Calculated properties

Within HSE, a Ge-for-N substitution (site 1 of 8) in InScN2 (space group R3m, No. 160) (1 out of 24) is found to have a calculated largest energy gap near the Fermi level of 0.600 eV and a calculated energy of the lowest unoccupied state relative to the highest occupied state of 0.000 eV.

CoRhSrAs2 (space group I-4m2, No. 119) was studied in GGA-PBEsol (remark: without LO-TO splitting), where its top zone-centre optical mode equals 275 cm-1.